First-principles data

* IrSbAs(001) slab (space group P21/c, monoclinic), 5.9 Å thick layer: HISS calculated electronic band gap 0.0 eV; vs experiment: bulk IrSbAs (phase not stated): band gap 0.4 eV (ceramic, approximate thermal gap, sintered sample, data up to 800 K, resistivity versus temperature)
* Mg2CuAl (space group P63/mmc): HSEsol calculated electronic band gap 0.0 eV
* platinum disulphide (PtS2) (space group P63mc, hexagonal): r2SCAN+D3(BJ) calculated electronic band gap 1.1 eV; vs experiment: PtS2 (P-3m1): band gap 0.95 eV
* Y3Al(311) slab (space group Pm-3m, cubic), 8.5 Å thick layer: r2SCAN+SOC calculated electronic band gap 0.0 eV
* InBiSe2(11-20) slab (space group R3m, rhombohedral), 8.4 Å thick layer: optB86b-vdW calculated electronic band gap 1.2 eV
* Hf5C4N (space group I4/m, tetragonal): GGA-PBEsol calculated electronic band gap 0.0 eV
* Ba3In2As3P (space group Cm, monoclinic): SG4 calculated electronic band gap 0.0 eV
* In3Ga3SeTe5 (space group Cm), sheet, 2 layers: PBEsol+D3(BJ) calculated electronic band gap 1.1 eV
* Fr2NbBr6 (space group Fm-3m), (110) surface, 3.8 Å film: HSE calculated electronic band gap 0.0 eV
* Mg4CuGa(001) slab (space group C2/c, monoclinic), 7.2 Å thick layer: GGA-PBEsol calculated electronic band gap 0.0 eV
* ordered KMgAs0.5Sb0.5 (space group P4mm, tetragonal): HSE calculated electronic band gap 1.7 eV
* Mg3Hg2SeTe4 (space group Cm): HSE calculated electronic band gap 1.2 eV
* AlSiP3(001) slab (space group Pnma, orthorhombic), 6.1 Å thick layer: HSE03 calculated electronic band gap 1.7 eV
* germanium disulphide (GeS2) (space group Fdd2, orthorhombic), (010) face, 15.0 Å thick layer: TPSS calculated electronic band gap 1.8 eV; vs experiment: bulk GeS2 (phase not stated): band gap 3.4 eV
* Nb2S (space group P4/nmm, tetragonal): OFR2 calculated electronic band gap 0.0 eV
* Pt2Zn4AlSi(11-20) slab (space group P-6m2, hexagonal), 10.4 Å thick layer: GGA-PBEsol calculated electronic band gap 0.0 eV
* CaNiPN, (100) film, about 7 Å thick (on the ordered crystal's own axes), with Cd for the outermost Ca: GGA-PBEsol calculated electronic band gap 0.0 eV
* ordered Cd0.6Zn0.4S0.4Te0.6(11-20) slab (space group R3m, rhombohedral), 8.5 Å thick layer: HSE calculated electronic band gap 2.4 eV
* BiSF (space group Pnma, orthorhombic), atomically thin sheet, 3 ML: rVV10 calculated electronic band gap 1.8 eV
* Sr2ScAgTe4 (space group P2/m, monoclinic): evGW0@r2SCAN calculated electronic band gap 1.6 eV
* ZnInAsTe (space group R3m), (11-20) surface, 6.4 Å film: HSEsol+SOC calculated electronic band gap 1.3 eV
* CsAc2F7(100) slab (space group Cmmm, orthorhombic), 11.6 Å thick layer: r²SCAN calculated electronic band gap 6.3 eV
* Ca2Ni2Ge(100) slab (space group C2/c, monoclinic), 8.9 Å thick layer: MVS calculated electronic band gap 0.0 eV
* TiGeO4 (space group I41/a, tetragonal): HSE calculated electronic band gap 4.4 eV
* ZrTiCoPd (space group P4mm): HISS calculated electronic band gap 0.0 eV
* ordered In0.2Al0.8P0.2Sb0.8 (space group I-4, tetragonal): HSEsol calculated electronic band gap 1.7 eV
* LaAgSeTe(11-20) slab (space group R-3m, rhombohedral), 4.7 Å thick layer: HISS calculated electronic band gap 2.7 eV
* Ti2MoAl, (110) film, about 14 Å thick, with Nb for the outermost Ti: r²SCAN calculated electronic band gap 0.0 eV
* BiGaSe3(010) slab (space group P21/m, monoclinic), 7.8 Å thick layer: r²SCAN (remark: doubtful: the cells may differ in a second way, such as a distortion that only some of them made, so their differences needn't come from the stated change) calculated electronic band gap 1.6 eV
* BeZnS2, (010) film, about 7 Å thick ({110} on the underlying cubic axes): HSEsol calculated electronic band gap 4.0 eV
* Sn2Pb3SeTe4 (space group I4/mmm): LDA (remark: doubtful: the gap is so narrow that the bands may be crossed or inverted) calculated electronic band gap 0.0 eV
* Zr6NO2(001) slab (space group Pnnm, orthorhombic), 4.9 Å thick layer: vdW-DF2 calculated electronic band gap 0.0 eV